{"formula": "tetragonal Ba1 Cu1 Mg1", "sg": "P4/nmm, No. 129", "xc": "r²SCAN", "atomic volume [Å³ per atom]": 30.4}
{"formula": "tetragonal B1 Mg3 N3", "sg": "P4/mmm, No. 123", "case": "(110) slab, slab thickness = 10.9 Å", "xc": "SCAN+rVV10", "IP [eV]": 3.88}
{"formula": "Pt2In3", "sg": "P-3m1", "case": "(10-10) surface, 11.8 Å film", "xc": "GGA-PBEsol", "density of electronic states g(E) within roughly 0.2 eV on either side of the Fermi level [states/eV per atom]": 0.379}
{"formula": "tetragonal As1 Cu2 S4 Zn1", "sg": "I-42m, No. 121", "case": "phosphorus dopant on a sulfur site, 1 out of 16", "xc": "HSE", "remark": "doubtful: the cells may differ in a second way, such as a distortion that only some of them made, so their differences needn't come from the stated change", "density of electronic states g(E) within roughly 0.4 eV on either side of the Fermi level [states/eV per atom]": 0.115}
{"formula": "famatinite Cu3SbS4", "sg": "I-42m", "case": "Pb substituting for Cu (site 2 of 2), 1 in 12", "xc": "r²SCAN", "unit-cell parameter a [Å]": 5.453, "c lattice constant [Å]": 10.97, "average distance from the dopant site to its 4 nearest neighbors [Å]": 2.768, "relative change in volume per atom [%]": 5.287}
{"formula": "hexagonal Cu4 Ge2 Mn3", "sg": "P-62m, No. 189", "case": "(10-10) slab, slab thickness = 17.9 Å", "xc": "GGA-PBEsol", "work function φ [eV]": 4.38}
{"formula": "Cd5SSe4", "sg": "I-4", "xc": "r²SCAN", "average electron effective mass [m0]": 0.10}
{"formula": "monoclinic Sb2 Se1 Te2", "sg": "C2/m, No. 12", "case": "freestanding sheet, number of layers: 1", "xc": "r2SCAN+D3(BJ)", "energy of cleavage [J m⁻²]": 0.31}
{"formula": "hexagonal B1 Ru1", "sg": "P-6m2, No. 187", "case": "(11-20) slab, slab thickness = 8.5 Å", "xc": "r2SCAN+SOC", "work function φ [eV]": 4.27}
{"formula": "tetragonal Hf1 Sb2", "sg": "I4/mcm, No. 140", "case": "(101) slab, slab thickness = 11.3 Å", "xc": "optPBE-vdW", "remark": "doubtful: it includes the strain energy of another functional's geometry", "specific surface energy [J m⁻²]": 1.07}
{"formula": "Co2 Se3", "case": "(0001)-cut slab, with a thickness of about 10 Å", "xc": "HSE", "remark": "doubtful: the cell's symmetry or starting geometry may have kept it from a lower structure", "IP [eV]": 4.86}
{"formula": "triclinic Ir1 Nb4 Ru5", "sg": "P-1, No. 2", "case": "neutral niobium vacancy (9-fold site), 30 atoms per supercell, pure elements as reference", "xc": "HSE", "remark": "doubtful: it includes the strain energy of another functional's geometry", "energy of formation [eV]": 3.90}